DFT results

| compound | symmetry | case | theory | remark | result |
|---|---|---|---|---|---|
| cristobalite-like GeSe₂ | I4̄2d | C dopant on a Se site (C_Se) | DD-RSH-CAM | - | ε(+1/-1) − E_v 1.07 eV; E_c − ε(+1/-1) 1.78 eV |
| α-Al2O3 | R-3c | C on O's site next to F on O's site, in its lowest form at each charge | DD-r2SCAN | the pair may not be bound; the spin is unsure; its two charges lie on unlike sites or axes; not checked against measurements | ε(+2/+1) − E_v 3.45 eV; d(E_T − E_V)/dp, +2/+1 level -6 meV/GPa; pressure coefficient of the (+2/+1) transition level relative to the conduction band, as depth below the CBM 56 meV/GPa |
| Sc_Hf in free-standing monolayer 1T-HfS₂ | - | - | r2SCAN+rVV10 + SOC | a shallow level, mostly set by the cell's size; depends on the cell's size; such values missed their lab check | ε(0/-1) − E_v 0.22 eV; E_c − ε(0/-1) 1.35 eV; absolute (0/-1) transition level (vacuum level = 0) -6.42 eV |
| monoclinic HfO₂ | - | Nb–F defect pair (Nb_Hf–Fᵢ), lowest-energy configuration for each charge state | DD-r2SCAN | not checked against measurements | ε(0/-1) − E_v 4.32 eV; d(E_T − E_V)/dp, 0/-1 level 19 meV/GPa; pressure coefficient of the (0/-1) transition level relative to the conduction band, as depth below the CBM -11 meV/GPa |